{"formula": "bilayer of MoSiGeN4 (N-Ge-N-Mo-N-Si-N from the bottom) on WSi2N4 sliding from AbBcBbA BaAcAaB to AbBcBbA CbBaBbC stacking", "case": "site letters run upward, cations lowercase and anions uppercase, layers constrained to equal in-plane lattice constants", "xc": "LDA", "remark": "not checked against measurements; the LDA lacks long-range dispersion", "interlayer binding energy (in AbBcBbA BaAcAaB stacking) [meV/Å²]": 12.37}
{"formula": "MoSe2 multilayer of 5 layers stacked AbA/CaC/BcB/CaC/AbA from the bottom up", "case": "bottom-up stacking notation, uppercase anions", "xc": "optB86b-vdW", "remark": "not checked against measurements; sensitive to the choice of valence shells", "interlayer binding energy (per interface) [meV/Å²]": 24.97}
{"formula": "a 5-layer stack of WS2 in AbA CaC AbA BcB CbC stacking", "case": "sites lettered from the bottom, anions in capitals", "xc": "optB86b-vdW", "remark": "not checked against measurements; this method probably binds layers somewhat too strongly", "interlayer binding energy (per interface) [meV/Å²]": 25.18}
{"formula": "a bilayer of GaSe-type Ga2SSe (S-Ga-Ga-Se from the bottom) on SnS2 sliding from AbC AbbA to AbC BccB stacking", "case": "sites lettered from the bottom, anions in capitals, strained to a common lattice", "xc": "r2SCAN+rVV10", "remark": "not checked against measurements", "interlayer binding energy (in AbC BccB stacking) [meV/Å²]": 15.28, "sliding barrier (out of AbC BccB stacking) [meV per unit cell]": 15.68, "sliding barrier per area (out of AbC BccB stacking) [meV/Å²]": 1.352, "sliding barrier (out of AbC AbbA stacking) [meV per unit cell]": 14.84}
{"formula": "SnSSe-on-PtSe2 bilayer, with the SnSSe layer ordered Se-Sn-S upward, going from AbC AbC to AbC BcA stacking by sliding", "case": "site letters run upward, cations lowercase and anions uppercase, layers constrained to equal in-plane lattice constants", "xc": "LDA", "remark": "not checked against measurements; the LDA lacks long-range dispersion", "interlayer binding energy (in AbC BcA stacking) [meV/Å²]": 15.34}
{"formula": "5-layer WSe2 stack with AbA BcB CbC AcA CbC stacking", "case": "bottom-up stacking notation, uppercase anions", "xc": "optB86b-vdW", "remark": "not checked against measurements; sensitive to the choice of valence shells", "interlayer binding energy (per interface) [meV/Å²]": 24.98}
{"formula": "stack of α-In2Se3 (fourfold side down), α-In2Se3 (fourfold side down) and α-In2Se3 (fourfold side up) (bottom to top) in AbBcA CbBaC AcBbA stacking", "case": "bottom-up stacking notation, uppercase anions", "xc": "rev-vdW-DF2", "remark": "not checked against measurements; rough, as the gap is nearly or fully closed; sensitive to the choice of valence shells", "interlayer binding energy (per interface) [meV/Å²]": 16.80}
{"formula": "ZrSSe on PtSe2 with the Se plane at the interface (Se-Zr-S upward), sliding from AbC AcB to AbC BaC stacking", "case": "site letters run upward, cations lowercase and anions uppercase, layers constrained to equal in-plane lattice constants", "xc": "r2SCAN+rVV10", "remark": "not checked against measurements", "interlayer binding energy (in AbC BaC stacking) [meV/Å²]": 18.67, "sliding barrier (out of AbC BaC stacking) [meV per unit cell]": 25.21, "sliding barrier per area (out of AbC BaC stacking) [meV/Å²]": 2.117, "sliding barrier (out of AbC AcB stacking) [meV per unit cell]": 8.86, "peak interlayer shear stress (out of AbC BaC stacking) [MPa]": 428}
{"formula": "an antiparallel bilayer of CdI2-type PbCl2 sliding from AbC AcB to AbC BaC stacking", "case": "sites lettered from the bottom, anions in capitals", "xc": "rev-vdW-DF2", "remark": "not checked against measurements; this method probably binds layers somewhat too strongly", "interlayer binding energy [meV/Å²]": 10.71, "sliding barrier [meV per unit cell]": 25.95, "sliding barrier per area [meV/Å²]": 1.615}
{"formula": "monolayer HfS2 on a polar monolayer of CuGaP2Se6", "case": "√3×√3 on 1×1 cells, rotated by 30°, the polar layer strained to fit, the polar layer's dipole towards HfS2, which lies on its side with the Cu", "xc": "optB86b-vdW", "remark": "not checked against measurements; the polarity is only the starting one, as the polar layer doesn't keep both; sensitive to the choice of valence shells", "interlayer binding energy [meV/Å²]": 22.63, "interlayer spacing between the facing atomic planes [Å]": 3.090}
{"formula": "monolayer boron phosphide on a polar monolayer of α-In2Se3-type Ga2Se3", "case": "2×2 on √3×√3 cells, rotated by 30°, the polar layer strained to fit, the polar layer's dipole away from boron phosphide, which lies on its sixfold side", "xc": "r2SCAN+rVV10", "remark": "not checked against measurements", "interlayer binding energy [meV/Å²]": 14.62, "interlayer spacing between the facing atomic planes [Å]": 3.680, "electrostatic potential step (vacuum above minus below) [V]": -1.146, "electron transfer from the polar layer to boron phosphide [×10¹² cm⁻²]": -7.36}
{"formula": "AbA-CaC-AbA heterostack of bilayer MoS2 beneath monolayer WS2", "case": "site letters run upward, cations lowercase and anions uppercase, layers constrained to equal in-plane lattice constants", "xc": "optB86b-vdW", "remark": "not checked against measurements; this method probably binds layers somewhat too strongly", "interlayer binding energy (per interface) [meV/Å²]": 25.12}
{"formula": "PtSSe on PtS2 with the S plane at the interface (S-Pt-Se upward), sliding from AbC AcB to AbC BaC stacking", "case": "site letters run upward, cations lowercase and anions uppercase, layers constrained to equal in-plane lattice constants", "xc": "r2SCAN+rVV10", "remark": "not checked against measurements", "interlayer binding energy (in AbC AcB stacking) [meV/Å²]": 20.21, "sliding barrier (out of AbC AcB stacking) [meV per unit cell]": 25.10, "sliding barrier per area (out of AbC AcB stacking) [meV/Å²]": 2.281, "sliding barrier (out of AbC BaC stacking) [meV per unit cell]": 23.55, "peak interlayer shear stress (out of AbC AcB stacking) [MPa]": 559}
{"formula": "a parallel bilayer of GaSe-type AlSe sliding from AbbA BccB to AbbA CaaC stacking", "case": "sites lettered from the bottom, anions in capitals", "xc": "rev-vdW-DF2", "remark": "not checked against measurements; sensitive to the choice of valence shells", "interlayer binding energy [meV/Å²]": 16.15, "sliding barrier [meV per unit cell]": 13.37, "sliding barrier per area [meV/Å²]": 1.095, "peak interlayer shear stress [MPa]": 254}
{"formula": "an antiparallel bilayer of SnS2 sliding from AbC AcB to AbC BaC stacking", "case": "at -2% biaxial strain, sites lettered from the bottom, anions in capitals", "xc": "rev-vdW-DF2", "remark": "not checked against measurements; this method probably binds layers somewhat too strongly", "interlayer binding energy [meV/Å²]": 17.17, "sliding barrier [meV per unit cell]": 16.68, "sliding barrier per area [meV/Å²]": 1.484}
{"formula": "6-layer MoS2 film with layer sequence AbA BcB AbA BcB CaC BcB (anion sites in capitals, lettered from the bottom)", "case": "bottom-up stacking notation, uppercase anions", "xc": "rev-vdW-DF2", "remark": "not checked against measurements; this method probably binds layers somewhat too strongly", "interlayer binding energy (per interface) [meV/Å²]": 22.66}